Calculated properties

Crystal, Space group, Method, Result
ordered CdTe0.5Se0.5, "P-4m2, No. 115", DFT (r2SCAN), density 5.599 g/cm³; mean distance to the nearest neighbour 2.718 Å; mean distance from Se to its 4 nearest neighbours 2.686 Å; mean distance from Te to its 4 nearest neighbours 2.815 Å
SrCaSeS3, Aem2, DFT (r2SCAN), density 3.575 g/cm³; mean distance to the nearest neighbour 2.459 Å; lattice constant a 7.544 Å; lattice constant b 8.636 Å; lattice constant c 8.636 Å; mean distance from Se to its nearest neighbour 2.243 Å
ordered CsAu2As0.5P0.5, "Amm2, No. 38", hybrid DFT (HSE06), density 7.189 g/cm³; mean distance to the nearest neighbour 2.719 Å; lattice constant a 7.708 Å; lattice constant b 4.677 Å; lattice constant c 14.86 Å; mean distance from P to its 4 nearest neighbours 2.372 Å
CuNiAl12, "R-3, No. 148", DFT (r2SCAN), density 3.537 g/cm³; mean distance to the nearest neighbour 2.697 Å; lattice constant a 7.309 Å; lattice constant c 13.58 Å; mean distance from Ni to its 12 nearest neighbours 2.727 Å; mean distance from Cu to its 12 nearest neighbours 2.766 Å
Cd5STeSe3, Pm, DFT (r2SCAN), density 5.420 g/cm³; mean distance to the nearest neighbour 2.641 Å; lattice constant a 7.544 Å; lattice constant b 4.370 Å; lattice constant c 17.99 Å; β of the conventional cell 97.90 °
In3GaAl3N7, Cm, DFT (r2SCAN), density 5.588 g/cm³; mean distance to the nearest neighbour 1.946 Å; lattice constant a 23.69 Å; lattice constant b 3.273 Å; lattice constant c 4.637 Å; β of the conventional cell 101.3 °
Sc4MnCrCo6, "C2/m, No. 12", DFT-PBEsol, density 6.653 g/cm³; mean distance to the nearest neighbour 2.506 Å; lattice constant a 12.70 Å; lattice constant b 4.214 Å; lattice constant c 7.298 Å; β of the conventional cell 125.1 °
Fe6InGaB, "P-6, No. 174", DFT-PBEsol, density 8.197 g/cm³; mean distance to the nearest neighbour 2.260 Å; lattice constant a 6.534 Å; lattice constant c 2.906 Å; mean distance from Ga to its 9 nearest neighbours 2.511 Å; mean distance from In to its 9 nearest neighbours 2.640 Å
ordered Hf0.75Ti0.25Au, "Fmm2, No. 42", DFT (r2SCAN), density 15.21 g/cm³; mean distance from Ti to its 12 nearest neighbours 2.987 Å; mean distance from Hf to its 12 nearest neighbours 3.021 Å
ordered Ba0.5Ca0.5ZnSn, "Cm, No. 8", DFT-PBEsol, density 5.738 g/cm³; mean distance to the nearest neighbour 2.916 Å; mean distance from Ca to its 14 nearest neighbours 3.332 Å; mean distance from Ba to its 14 nearest neighbours 3.742 Å
ordered Mg0.5Zn0.5S0.75Se0.25, "Amm2, No. 38", DFT-PBEsol, density 3.398 g/cm³; mean distance to the nearest neighbour 2.379 Å; lattice constant a 3.943 Å; lattice constant b 7.846 Å; lattice constant c 11.20 Å; mean distance from Zn to its 4 nearest neighbours 2.370 Å
Ba2SrIn2As3P, "Cm, No. 8", hybrid DFT (HSE06), density 5.262 g/cm³; mean distance to the nearest neighbour 2.838 Å; lattice constant a 16.64 Å; lattice constant b 4.326 Å; lattice constant c 7.854 Å; β of the conventional cell 108.8 °
AgGaO2, "I-42d, No. 122", hybrid DFT (HSE06), density 6.349 g/cm³; mean distance to the nearest neighbour 1.984 Å; lattice constant a 5.108 Å; lattice constant c 8.404 Å; mean distance from O to its 4 nearest neighbours 2.121 Å
Pd5PtGe8, "P2/m, No. 10", DFT-PBEsol, density 9.024 g/cm³; mean distance to the nearest neighbour 2.535 Å; lattice constant a 6.821 Å; lattice constant b 3.925 Å; lattice constant c 9.270 Å; β of the conventional cell 104.1 °
AgInSnSe4, "Imma, No. 74", hybrid DFT (HSE06), density 5.974 g/cm³; mean distance to the nearest neighbour 2.655 Å; lattice constant a 8.030 Å; lattice constant b 8.025 Å; lattice constant c 11.34 Å; mean distance from Ag to its 4 nearest neighbours 2.637 Å
Ba2SrMg3O6, "C2, No. 5", hybrid DFT (HSE06), density 4.502 g/cm³; mean distance to the nearest neighbour 2.107 Å; lattice constant a 10.09 Å; lattice constant b 5.838 Å; lattice constant c 6.651 Å; β of the conventional cell 90.99 °